| Compound | Method | Distance to the nearest Zr atom (at its lowest site) [Å] | Height above the clean surface's outermost atom (at its lowest site) [Å] | Magnitude of its Hirshfeld spin moment (at its lowest site) [μB] |
|---|---|---|---|---|
| single Pt adatom on the Zr(0001) surface | DFT-PBEsol | 2.59 | 1.78 | 0.00 |